1. wurtzite Zn0.67Mg0.33O with S on 8.33% of the anion sites, stress-free, one quasi-random Zn32Mg16O44S4 cell, single domain: r2SCAN+rVV10 (remark: not checked against measurements) elastic stiffness constant C$_{11}$ 196 GPa, elastic stiffness constant C$_{12}$ 114 GPa, elastic stiffness constant C$_{13}$ 101 GPa, elastic stiffness constant C$_{33}$ 193 GPa, elastic stiffness constant C$_{44}$ 41 GPa
2. polar orthorhombic Hf$_{0.5}$Zr$_{0.5}$O$_2$ (space group 29) with a cation-site Ti fraction of 12.5%, (111) film at +2% biaxial strain, one quasi-random Hf14Zr14Ti4O64 cell, single domain, axis 1 the long one and 3 along the polarization as counted from fluorite: r2SCAN+rVV10 (remark: not checked against measurements) elastic stiffness constant C$_{11}$ 153 GPa, elastic stiffness constant C$_{22}$ 330 GPa, elastic stiffness constant C$_{33}$ 340 GPa, elastic stiffness constant C$_{23}$ 82 GPa, elastic stiffness constant C$_{13}$ 6 GPa, elastic stiffness constant C$_{12}$ 29 GPa
3. barium-doped Hf$_{0.25}$Zr$_{0.75}$O$_2$ in the polar Pca2_1 phase, Ba on 3.12% of cation sites with compensating V_O on 1.56% of O sites, stress-free, one quasi-random Zr24Hf7BaO63 cell, single domain, axis 1 the long one and 3 along the polarization as counted from fluorite: DFT-LDA (remark: not checked against measurements) elastic stiffness constant C$_{11}$ 386 GPa, elastic stiffness constant C$_{22}$ 359 GPa, elastic stiffness constant C$_{33}$ 354 GPa, elastic stiffness constant C$_{23}$ 120 GPa, elastic stiffness constant C$_{13}$ 122 GPa, elastic stiffness constant C$_{12}$ 153 GPa
4. polar orthorhombic (Pca21) ZrO2 with Zn on 6.25% of the cation sites and W on 6.25% of the cation sites, stress-free, one quasi-random Zr28Zn2W2O64 cell, single domain, axis 1 the long one and 3 along the polarization as counted from fluorite: DFT (PBEsol) (remark: not checked against measurements) elastic stiffness constant C$_{11}$ 316 GPa, elastic stiffness constant C$_{22}$ 349 GPa, elastic stiffness constant C$_{33}$ 347 GPa, elastic stiffness constant C$_{23}$ 120 GPa, elastic stiffness constant C$_{13}$ 97 GPa, elastic stiffness constant C$_{12}$ 125 GPa
5. o-HfO$_2$ (Pca2_1) anion-codoped with N (3.12% of the anion sites) and H (3.12% of the anion sites), stress-free, Hf32O60N2H2 cell, single domain, axis 1 the long one and 3 along the polarization as counted from fluorite: DFT (PBEsol) (remark: not checked against measurements) elastic stiffness constant C$_{11}$ 392 GPa, elastic stiffness constant C$_{22}$ 393 GPa, elastic stiffness constant C$_{33}$ 396 GPa, elastic stiffness constant C$_{23}$ 133 GPa, elastic stiffness constant C$_{13}$ 121 GPa, elastic stiffness constant C$_{12}$ 152 GPa
6. wurtzite GaN co-doped with Be (25% of cation sites) and Ge (25% of cation sites), stress-free, one quasi-random Ga24Be12Ge12N48 cell, single domain: r2SCAN meta-GGA (remark: not checked against measurements) elastic stiffness constant C$_{11}$ 368 GPa, elastic stiffness constant C$_{12}$ 118 GPa, elastic stiffness constant C$_{13}$ 87 GPa, elastic stiffness constant C$_{33}$ 406 GPa, elastic stiffness constant C$_{44}$ 107 GPa
7. Al/Mo co-substituted Pca2₁ HfO$_2$ (Al on 12.5% of cation sites, Mo on 6.25% of cation sites), stress-free, one quasi-random Hf26Al4Mo2O64 cell, single domain, axis 1 the long one and 3 along the polarization as counted from fluorite: DFT-LDA (remark: not checked against measurements) elastic stiffness constant C$_{11}$ 301 GPa, elastic stiffness constant C$_{22}$ 362 GPa, elastic stiffness constant C$_{33}$ 370 GPa, elastic stiffness constant C$_{23}$ 114 GPa, elastic stiffness constant C$_{13}$ 78 GPa, elastic stiffness constant C$_{12}$ 104 GPa